DFT results

Compound; Case; Method; Remark; net Ni deposition per ALD cycle at 400 °C [atoms/nm²]; net Si deposition per ALD cycle at 400 °C [atoms/nm²]
thermal ALD of Ni2Si on Ni-terminated δ-Ni2Si(100) (axes b < a < c) from NiCp2, then SiH2Cl2; doses: 10 Pa for 2 s then 100 Pa for 10 s, with 5 s purges; a mean-field microkinetic model on RPBE//rev-vdW-DF2 (worse than guessing on published processes); "this model missed its lab check; the model has no sink for the precursor's carbon, so any that stays limits growth; some by-products' volatility is assumed; no growth of Ni2Si; that may be false, as this functional puts deposition too far uphill; not yet steady"; 0.00; 0.0083